Computed values

W2MnRh9 (#123) by DFT (r2SCAN) -> magnetic moment at the Mn site 3.92 μ_B
MgNi2Al2 (#127) by DFT (r2SCAN) -> hyperbolic bandwidth 0.00 eV, average imaginary part of the interband relative permittivity (800–2500 nm) 29
Mg2Ti3O8 (#12) by DFT (r2SCAN) -> electron density-of-states effective mass 2.2 mₑ, N_C (300 K) 8.1e+19 cm^-3, ΔE to next CB 0.20 eV, m_h 1.6 mₑ, valence-band density-of-states effective mass 3.7 mₑ, effective density of states in the valence band at room temperature 1.8e+20 cm^-3
o-TmMnO3 by r2SCAN+U -> effective density of states in the valence band at room temperature 1.1e+20 cm^-3, separation of the two highest valence bands in the VBM spin channel 0.59 eV, absolute energy difference between the majority- and minority-spin VBMs 1.75 eV